Compound; Space group; Method; Interband ε2 (0.5 eV); Interband ε2 (0.75 eV); Interband ε2 (1 eV); Interband ε2 (1.25 eV); Interband ε2 (1.5 eV); Interband ε2 (2 eV)
orthorhombic Ag5PTe2S4; Amm2, no. 38; DFT (r2SCAN); 16; 2.7; 1.3; 1.5; 4.1; 7.2